Calculated properties

CCSD(T)//ωB97X-D3(BJ) gives the gas-phase dissociative ionization e⁻ + Pt(OAc) → Pt + OAc⁺ (rearranged) + 2 e⁻ (remark: not checked against measurements; a ground state's spin is unsure) a 0 K thermochemical limit for the reaction of 10.71 eV.